Computed values

LDA run on KCuCl2, (11-20) film, about 10 Å thick (on the ordered crystal's own axes), with Na for the outermost K finished: theoretical band-gap energy = 2.97 eV
r2SCAN run on MnRhCoZn(110) surface (F-43m), 6.1 Å film finished: theoretical band-gap energy = 0.00 eV
HSE06 run on PdZn5(10-10) surface (P-62m), 4.1 Å film finished: theoretical band-gap energy = 0.00 eV
PBEsol+SOC run on HoRu2Si2 (I4/mmm) finished: theoretical band-gap energy = 0.00 eV